Computed values

r2SCAN predicts that AuCu₄Mg (space group F-43m, cubic) has a reflectance (450 nm) of 60 %, a reflectance (550 nm) of 65 %, a reflectance (633 nm) of 74 % and a reflectance (650 nm) of 76 %.

HSE06 gives ordered LaGa₀.₅Al₀.₅O₃ (space group C2/m, monoclinic) a calculated band gap of 5.32 eV.

r²SCAN+U gives FeKO₂ (space group Pbca, orthorhombic) a distance to the next valence band of its spin of 0.00 eV.

r2SCAN predicts that AlMgSr₂ (space group Fm-3m, cubic) has a states at the Fermi level of 0.70 per eV per atom.

r²SCAN+rVV10 predicts that CdKGeAs₂ (space group P-1, triclinic) has an energy of formation of -0.39 eV/atom.

r2SCAN predicts that CuCo₃Y₃ (space group Cmcm, orthorhombic) has a largest spin moment within a sphere of 1.47 μB and a best other order less best altermagnet of -104 meV per magnetic atom.

r2SCAN predicts that Ga2AlCrS6 (space group C2/c) has a hole mass (at 4° from the normal to the bc plane) of 0.58 m_e, a hole mass (along b) of 2.7 m_e and a hole mass (at 4° from c) of 3.8 m_e.

r2SCAN predicts that GaAu₃La₂ (space group Imm2, orthorhombic) has an electrons per atom (filled shells, Ga 4s) of 1.3, a band centre from the Fermi level (filled shells, Ga 4s) of -6.58 eV, an electrons per atom (filled shells, Ga 4p) of 2.3 and a band centre from the Fermi level (filled shells, Ga 4p) of -2.43 eV.

r2SCAN predicts that Ga₄Pd₂NiCa (space group R-3m, rhombohedral) has an energy of formation of -0.55 eV/atom.

r2SCAN gives La4O4(PO4)Cl (space group Pmn21) a nearest neighbours (P–O) of 1.54 Å, a nearest neighbours (La–O) of 2.34 Å and a nearest neighbours (O–Cl) of 3.03 Å.

r2SCAN gives Fe₃HfSi₂ (space group C2/m, monoclinic) a net moment of 0.00 μB/atom.

r²SCAN+rVV10 gives NH₄InCl₄ (space group I4₁/a, tetragonal) a bulk modulus of 17 GPa.

r²SCAN+U+rVV10 gives TiCl3 (space group C2/c) a largest spin moment within a sphere of 0.82 μB.

r2SCAN predicts that NbTa₈ (space group I4/mmm, tetragonal) has a states at the Fermi level per eV per atom of its element (Ta 5d) of 1.10 and a states at the Fermi level per eV per atom of its element (Nb 4d) of 1.11.

r2SCAN predicts that Zr10IrSb5 (space group I422) has a bulk modulus of 124 GPa.

r²SCAN+rVV10 gives SnYRbCl₆ (space group P312, trigonal) a calculated band gap of 4.18 eV.